Simulation summary

amorphous SiO₂ surface with an OH density of 4.1 nm⁻², reaction O-H* + Ru(chd)(CO)3 → O-Ru(CO)3(chd·H)* (Ru(chd)(CO)3 = tricarbonyl(1,3-cyclohexadiene)ruthenium) at a full inhibitor layer of acetic acid (bound by AcOH + OH* → C2H3O2* + H2O; 3.4 per nm²), 1.45 nm² cell, gas at 10 Pa by transition-state theory on r²SCAN+rVV10 (remark: not checked against measurements; one patch of a glass that a learned potential made; the slab has a lower form; with estimated vibrations) => log10 A (s⁻¹), reaction from the adsorbed state, 250 °C 12.5, log10[k(250 °C)/s⁻¹] for the adsorbed precursor state reacting -16.9
clean ruthenium (0001) surface, reaction Hf(NMe2)4 → Hf(NMe2)3* + NMe2* (Hf(NMe2)4 = tetrakis(dimethylamido)hafnium) at a full inhibitor layer of butanethiol (bound by BuSH → C4H9S* + ½ H2; 5.7 per nm²), less one molecule per cell,, 1.57 nm² cell, gas at 10 Pa by transition-state theory on r²SCAN+rVV10 (remark: not checked against measurements; from a constrained structure, not a true saddle; with estimated vibrations) => log10 A (s⁻¹), reaction from the adsorbed state, 250 °C 8.6, log10[k(250 °C)/s⁻¹] for the adsorbed precursor state reacting -39.5
amorphous Al₂O₃ surface with an OH density of 7.2 nm⁻², reaction Ru(tmm)(CO)3 → Ru(tmm)(CO)2* + CO (Ru(tmm)(CO)3 = tricarbonyl(trimethylenemethane)ruthenium) at a full inhibitor layer of acetylacetone (enol) (bound by Hacac + OH* → C5H7O2* + H2O; 3.6 per nm²), 1.11 nm² cell, gas at 10 Pa by transition-state theory on r²SCAN+rVV10 (remark: not checked against measurements; a higher saddle may lie on the way; a surface atom is drawn up, over an unknown barrier; an unconfirmed saddle; one patch of a glass that a learned potential made; the slab has a lower form; with estimated vibrations) => log10 A (s⁻¹), reaction from the adsorbed state, 250 °C 13.4, log10[k(250 °C)/s⁻¹] for the adsorbed precursor state reacting -13.2
amorphous Si₃N₄ with 4.3×10¹⁴ cm⁻² NH₂ and 4.3×10¹⁴ cm⁻² NH, reaction [CH3O3S]* + Hf(NMe2)4 → NMe2* + [CH3O3S]Hf(NMe2)3 (Hf(NMe2)4 = tetrakis(dimethylamido)hafnium) at a full inhibitor layer of methanesulfonic acid (bound by MeSO3H + NH2* → CH3SO3* + NH3; 3.4 per nm²), less one molecule per cell,, 1.16 nm² cell, gas at 10 Pa by transition-state theory on r²SCAN+rVV10 (remark: not checked against measurements; an unconfirmed saddle; its edge-sharing tetrahedra may be unusually reactive; one patch of a glass that a learned potential made; the slab has a lower form; with estimated vibrations) => log10 A (s⁻¹), reaction from the adsorbed state, 250 °C 13.1, log10[k(250 °C)/s⁻¹] for the adsorbed precursor state reacting -3.6